Calculated properties

| Crystal | Symmetry | Case | Theory | Result | measured |
|---|---|---|---|---|---|
| Y6GeTe3Se2 | C2/m | - | PBEsol | lattice constant a 7.171 Å; lattice constant b 12.41 Å; length of lattice vector c 7.373 Å; ρ 6.134 g/cm^3; average distance from each atom to its closest neighbor 2.877 Å; cell angle beta (conventional cell) 108.9 degrees | - |
| Cd$_3$Hg$_2$ZnS$_6$ | P3m1 | - | PBEsol | lattice constant a 4.072 Å; length of lattice vector c 20.08 Å; ρ 5.738 g/cm^3; average distance from each atom to its closest neighbor 2.478 Å | - |
| TaPtTe$_4$ | P2/m | - | rev-vdW-DF2 | lattice constant a 6.022 Å; lattice constant b 3.880 Å; length of lattice vector c 6.979 Å; ρ 9.028 g/cm^3; average distance from each atom to its closest neighbor 2.749 Å; cell angle beta (conventional cell) 90.87 degrees | - |
| TaNb$_2$VN$_4$ | Pmm2 | 3 GPa | r2SCAN | lattice constant a 2.900 Å; lattice constant b 5.641 Å; length of lattice vector c 5.004 Å; ρ 9.609 g/cm^3; average distance from each atom to its closest neighbor 2.165 Å; minimum first-shell distance around Ta 2.155 Å | - |
| CaCuAl$_4$Ge$_2$ | R$\bar{3}$m | - | r2SCAN | lattice constant a 4.108 Å; length of lattice vector c 31.59 Å; ρ 3.850 g/cm^3; average distance from each atom to its closest neighbor 2.569 Å | - |
| AgIn$_8$ | I4/mmm | 2 GPa | r2SCAN | lattice constant a 9.797 Å; length of lattice vector c 4.493 Å; ρ 7.904 g/cm^3; average distance from each atom to its closest neighbor 3.164 Å | - |
| CO2 | Pbcn | at 0.5 GPa | HSE06+D3 | lattice constant a 4.761 Å; lattice constant b 6.289 Å; length of lattice vector c 5.840 Å; ρ 1.672 g/cm^3; average distance from each atom to its closest neighbor 1.162 Å; minimum first-shell distance around O 1.162 Å | CO2 (dry ice, Pa-3) at ambient pressure: density 1560 kg/m³ |
| Gd$_5$Pb$_3$C | P$\bar{6}$c2 | - | PBE+U | lattice constant a 9.297 Å; length of lattice vector c 6.567 Å | - |